DFT results

SnGeSi2O8 (#6), ε = +2.4% along [001], all other strain components zero
functional: GGA-PBEsol
hole effective mass m_h* harmonically averaged over directions: 1.481 m₀
E_strained − E_unstrained: 5.284 meV per atom
longitudinal stress in uniaxial tension (+) or compression (−): 7.831 GPa